Simulation summary

## monoclinic HfO2 (space group P21/c), Al on Hf's site next to W on Hf's site, charge -1, spin 1, about C1 symmetry, nucleus: W with 7 O at 2.04 to 2.20 Å, part of the defect and with the most spin
DD-PBE0 on HSE06 geometries results
N↑ − N↓ in the atom's Voronoi cell: 1.507 electrons